First-principles data

Fe4/Ir(111), lowest flat-lying form by r2SCAN+rVV10 => d_min(Fe-Fe) in the cluster 2.58 Å, min. distance to a surface iridium atom 2.44 Å, Bader net charge on the supported cluster (positive = electron-deficient) 1.90 e, sum of the Hirshfeld spin moments of the cluster atoms 6.7 μ_B, cluster/support interaction energy with the isolated cluster kept at its adsorbed geometry (positive for attraction) 12.82 eV